Computed values

CuRh₂ (101) (space group I4/mcm), 3.7 Å film | PBE | workfunction: 4.8 eV
Ti2GaAl (space group Pmmm), (110) surface, 6.9 Å film | PBEsol+SOC | workfunction: 4.4 eV
SnP (space group P-3m1), (11-20) surface, 4.2 Å film | LDA | workfunction: 4.7 eV
CuO (101) (space group P4₂/mmc), 10.3 Å film | PBEsol | workfunction: 5.6 eV [experimental value: CuO (C2/c): work function 5.34 eV (photoemission)]